| Formula | System | Method | Remark | Result |
|---|---|---|---|---|
| amorphous SiO2 with a free OH coverage of 1.4 per nm² | ligand transfer O* + SiF4 → O-SiF3* + F*, which hands F to a top Si atom (originally bonded to 4 O), 1.45 nm² cell | transition-state theory on RPBE//r2SCAN+rVV10 | not checked against measurements; one patch of a glass that a learned potential made; the site is in a strained three-membered ring; the surface is metastable, as it has a lower form | log10 of the rate of passing over the activation barrier in s⁻¹ per available site, gas reactant at 1 Torr, 150 °C -17.1; log10 of the rate of passing over the activation barrier in s⁻¹ per available site, gas reactant at 1 Torr, 250 °C -13.6; log10 of the rate of passing over the activation barrier in s⁻¹ per available site, gas reactant at 1 Torr, 350 °C -11.3 |
| (111)-oriented germanium in which every top surface atom carries one H atom | etch step (*Ge)Si(OH)3 + HCl(g) → *GeH + SiCl(OH)3(g) (HCl breaking the last Si-Ge back bond), 1.25 nm² cell | transition-state theory on HSE06-D3(BJ)//r2SCAN+rVV10 with a ωB97M-V cluster correction | r2SCAN+rVV10 missed its lab check on barriers | log₁₀[r(1 Torr, 25 °C)/s⁻¹] for reaction from the gas phase (r per free site) -16.7; log₁₀[r(1 Torr, 250 °C)/s⁻¹] for reaction from the gas phase (r per free site) -8.9; log₁₀[r(1 Torr, 600 °C)/s⁻¹] for reaction from the gas phase (r per free site) -4.7; log₁₀[k(25 °C)/s⁻¹] for reaction from the adsorbed complex -11.6; log₁₀[k(250 °C)/s⁻¹] for reaction from the adsorbed complex -1.6; log₁₀[k(600 °C)/s⁻¹] for reaction from the adsorbed complex 3.7 |